[HSE06] tetragonal Pb2SeS (P4/mmm, #123) (remark: doubtful: it includes the strain energy of another functional's geometry): enthalpy of mixing ΔH_mix from the Fm-3m end members PbS and PbSe = 11.68 meV per atom